First-principles data

## gaseous TaF(OH), name: fluoro(hydroxo)tantalum
CCSD(T)//ωB97X-D3(BJ) results
remark: not checked against measurements; a ground state's spin is unsure
vertical ionization potential: 7.65 eV
adiabatic ionization energy: 7.39 eV
vertical EA: 1.06 eV
adiabatic electron affinity (AEA): 1.09 eV
vertical electron detachment energy of the anion: 1.11 eV

## amorphous multicomponent oxide with In, Ga and Zn cations in a mole ratio of 2:2:1, In atom (with a share of the trapped electrons; neighbours O at 2.10, 2.33, 2.44 and 2.46 Å; nearest metal Zn at 2.66 Å; 3.22 Å from the defect) at interstitial H (charge -1; as a hydroxyl; nearest metals In at 2.5 Å, Zn at 2.5 Å, In at 2.9 Å, Zn at 3.0 Å and In at 3.2 Å)
DFT (r2SCAN) results
remark: such values missed their lab check, which had only other elements; a learned potential made the glass; metals trap two of the electrons, and in HSE06 such forms are almost never as stable as charge +1; includes a lasting rearrangement of the glass
¹¹⁵In NQCC (C_Q): -357 MHz
η (EFG): 0.74

## TiSi2 [Fddd], free-standing 0.64 nm thick (001) film, with a the shortest axis and c the longest, 3 atomic layers, with 5.1 H atoms/nm² adsorbed in an ordered layer on the top face, 300 K, current along [100]
PBEsol on rescaled r2SCAN geometries results
remark: not checked against measurements
width-normalized ballistic conductance at ΔE_F = -0.2 eV: 3.69 G₀/nm
width-normalized ballistic conductance at ΔE_F = -0.1 eV: 3.41 G₀/nm
width-normalized ballistic conductance at ΔE_F = +0.1 eV: 3.90 G₀/nm
width-normalized ballistic conductance at ΔE_F = +0.2 eV: 5.29 G₀/nm

## polar orthorhombic (Pca21) Hf0.5Zr0.5O2 with Y on 12.5% of the cation sites and compensating vacancies on 3.12% of the O sites, (111) film at 0% biaxial strain, one quasi-random Hf14Zr14Y4O62 cell, single domain, axis 1 the long one and 3 along the polarization as counted from fluorite
DFT (r2SCAN) results
remark: not checked against measurements
piezoelectric charge constant d33,f of a clamped film, perpendicular to the film plane: -0.19 pm/V

## one Sc atom on free-standing graphene with a V_1 defect (single C vacancy), where it lands
r2SCAN+rVV10 results
remark: this method missed its lab check
absolute out-of-plane displacement from the sheet mid-plane: 1.59 Å

## the gas-phase dissociation PtOBr⁻ → PtBr + O⁻
ωB97M-V//ωB97X-D3(BJ) results
remark: not checked against measurements; unsure, as CCSD(T) disagrees
E_diss at 0 K: 5.63 eV

## molybdenum (Mo) [Im-3m, cubic], freestanding 0.91-nm-thick (111)-oriented thin film, 10 atomic layers, 300 K, current along [1-21]
RPBE on rescaled r2SCAN geometries results
remark: not checked against measurements
width-normalized ballistic conductance at ΔE_F = -0.2 eV: 8.00 G₀/nm
width-normalized ballistic conductance at ΔE_F = -0.1 eV: 7.49 G₀/nm
width-normalized ballistic conductance at ΔE_F = +0.1 eV: 7.21 G₀/nm
width-normalized ballistic conductance at ΔE_F = +0.2 eV: 6.60 G₀/nm

## non-crystalline In-Zn oxide of metal composition In:Zn = 1:5, H atom (of a hydroxyl; nearest O at 0.968 and 2.65 Å; its O has Zn at 1.98 Å (which has 4 O), Zn at 2.00 Å (4 O), Zn at 2.13 Å (4 O)) at interstitial H (charge +1; as a hydroxyl; nearest metals Zn at 2.5 Å, Zn at 2.5 Å, Zn at 2.6 Å, Zn at 2.7 Å and Zn at 2.8 Å)
HSE06 on r2SCAN geometries results
remark: such values missed their lab check, which had only other elements; a learned potential made the glass; includes a lasting rearrangement of the glass
quadrupolar coupling C_Q(²H): 0.301 MHz
η (EFG): 0.02

## gaseous Ta(NEt2)⁻, anion of: (diethylamido)tantalum
ωB97M-V//ωB97X-D3(BJ) results
multiplicity of the electronic ground state: 4

## β-silicon nitride, Zr(i) migration, path: the lowest for long-range travel along one line, charge +2
DFT-PBEsol results
remark: the supercell may bias an open shell's anisotropy; not checked against measurements
lowest principal component of the activation elastic dipole tensor, transition state minus the orientation average of the ground state (positive if the crystal expands): -4.7 eV
middle eigenvalue of ΔP = P_saddle − ⟨P_ground state⟩, with ⟨ ⟩ the average over orientations (positive for lattice expansion): -3.3 eV
maximum eigenvalue of the elastic dipole difference P_saddle − ⟨P_gs⟩, with ⟨ ⟩ the average over orientations (positive = expansive): 5.0 eV

## CdHf [P4/nmm, tetragonal], r2SCAN structure
HSE06 + Boltzmann transport with a constant relaxation time results
remark: the same calculation in r2SCAN missed its lab check on Hall coefficients for a constant mean free path; a component's sign depends on the scattering that is assumed
ordinary low-field Hall coefficient R_H for B ∥ a at 295 K (negative for electrons): 5.66 ×10⁻¹⁰ m³/C
low-field ordinary Hall coefficient R_H at 295 K for B ∥ c: 0.229 ×10⁻¹⁰ m³/C
low-field ordinary Hall constant at 295 K, averaged over field directions (positive if hole-like): 3.85 ×10⁻¹⁰ m³/C

## the gas-phase dissociative electron attachment e⁻ + Mo(O)MeCl → Mo(O)Me⁻ + Cl
r2SCAN-D4//ωB97X-D3(BJ) results
remark: not checked against measurements; a ground state's spin is unsure
thermodynamic threshold energy at 0 K: 3.82 eV

## unsupported 4-cation-layer Hf0.5Zr0.5O2 (100) slab cleaved from the centrosymmetric orthorhombic Pbcn phase, indexed on a 4.9 × 5.7 × 5.2 Å cell, Hf and Zr in alternate planes, bare
LDA on r2SCAN+rVV10 geometries results
remark: not checked against measurements
surface energy γ (mean of both faces): 2.06 J/m²
excess energy over the monoclinic bulk crystal (space group P21/c): 1145.7 meV per cation
bulk energy of the parent phase with respect to monoclinic P21/c bulk: 194.4 meV per cation
abs. face-to-face vacuum-level offset: 0.00 eV

## wurtzite beryllia, interstitial nickel atom (Ni(i))
DFT (r2SCAN) results
remark: may be far off, from a poor partition
net atomic charge of Ni from Bader analysis, defect charge state +3: 1.35 e
net atomic charge of Ni from Bader analysis, defect charge state +2: 1.13 e
net atomic charge of Ni from Bader analysis, defect charge state +1: 0.56 e
net atomic charge of Ni from Bader analysis, defect charge state 0: -0.19 e
net atomic charge of Ni from Bader analysis, defect charge state -1: -0.18 e
net atomic charge of Ni from Bader analysis, defect charge state -2: -0.21 e

## gas-phase dissociative ionisation to a cation made up of loosely bound fragments (GaH3(OH2) + e⁻ → GaH3⁺ + H2O + 2e⁻)
r2SCAN-D4//ωB97X-D3(BJ) results
remark: not checked against measurements
thermodynamic threshold energy at 0 K: 10.67 eV

## the gas-phase dissociation HfO(OH)2 → Hf(OH)2 + O
ωB97M-V//ωB97X-D3(BJ) results
remark: not checked against measurements
ΔE_diss(0 K): 6.78 eV